Simulation summary

Calculations on an O atom (bonded to 1 In and 2 Ga; 2.24 Å from the defect) at an O vacancy holding one H (charge -1; as H on metal; the missing O was bonded to 1 In and 2 Ga; nearest metals Ga at 1.6 Å, Ga at 1.8 Å, In at 2.3 Å, Zn at 3.2 Å and Zn at 3.2 Å) in low-density a-InGaZnO4 model with ρ = 4.75 g·cm⁻³ with r2SCAN (remark: not checked against measurements; a learned potential made the glass; metals trap two of the electrons, and in HSE06 such forms are almost never as stable as charge +1; without the cell's charged background, about 0.2 eV higher per unit of positive charge; with the core hole its sign may differ) yield an O 1s BE shift (initial state only) vs. mean O BE of the defect-free film of -0.04 eV and an initial-state ΔBE(O 1s) vs. the same atom without the defect of -0.04 eV. Calculations on an O atom (bonded to 1 In and 2 Ga; 3.89 Å from the defect) at an O vacancy (charge +2; the missing O was bonded to 2 Ga and 1 Zn; nearest metals Zn at 2.0 Å, Ga at 2.2 Å, Ga at 2.3 Å, Ga at 2.5 Å and Ga at 3.3 Å) in amorphous In-Ga-Zn oxide (In:Ga:Zn = 2:1:1) with r2SCAN (remark: not checked against measurements; a learned potential made the glass; without the cell's charged background, about 0.2 eV higher per unit of positive charge; with the core hole its sign may differ) yield an O 1s BE shift (initial state only) vs. mean O BE of the defect-free film of -0.38 eV and an initial-state ΔBE(O 1s) vs. the same atom without the defect of 0.07 eV.